* amorphous In-Ga oxide (In:Ga = 1:2), Ga atom (neighbours O at 1.82, 1.88 and 1.98 Å; H at 2.13 Å; nearest metal Ga at 3.06 Å; 1.82 Å from the defect) with the most spin in its sphere at an O vacancy holding one H (charge 0; as H on metal; the missing O was bonded to 1 In and 2 Ga; nearest metals Ga at 1.8 Å, Ga at 1.9 Å, In at 2.5 Å, In at 3.3 Å and Ga at 3.4 Å): HSE06 on r2SCAN geometries (remark: not checked against measurements; a learned potential made the glass; this method's Ga and In couplings were 30 to 70% too small in two measured radicals; the isotropic part lacks core polarization; this form is never the stable one in HSE06) isotropic ⁶⁹Ga hyperfine interaction A_iso 2284 MHz, gallium-69 principal hyperfine value of least magnitude 2223 MHz, ⁶⁹Ga hyperfine principal value (intermediate in magnitude) 2224 MHz, ⁶⁹Ga hyperfine tensor eigenvalue of greatest magnitude 2405 MHz